Computed values

Calculations on CsBiS2 in R3m with GW (G₀W₀@r2SCAN) yield a calculated minimum vertical band gap of 2.412 eV. As measured, CsBiS2 (β, CsSbS2 type, P21/c) has a band gap of 1.43 eV.

With GGA-PBEsol, we obtain for Ta3Cd2 in No. 139 a formation energy of 0.17 eV/atom.

With r²SCAN, we obtain for FeCo3Pt in No. 11 (P = 12 GPa) a cell volume per atom of 11.5 A^3/atom.

With GGA-PBEsol, we obtain for Ga4AlInN6 in No. 65 (uniaxially strained by -1.6% along [001]) a cell volume per atom of 9.8 A^3/atom.

With HSE, we obtain for SnSi6C3Ge4 in R3m (remark: doubtful: it includes the strain energy of another functional's geometry) a formation energy of 0.37 eV/atom.

With PET-MAD-S 1.6 (machine-learned potential), we obtain for ScVSb in No. 139 a cell volume per atom of 19.6 A^3/atom.

With HSE, we obtain for UReB3 in No. 194 (uniaxial ε_[11-20] = +2.4%, ε_⊥ = 0) a strain energy per atom of 11.70 meV per atom and an axial stress under uniaxial loading (tensile positive) of 13.41 GPa.

With GGA-PBE, we obtain for Ba2Fe4P3Sb in No. 38 a formation energy of -0.66 eV/atom.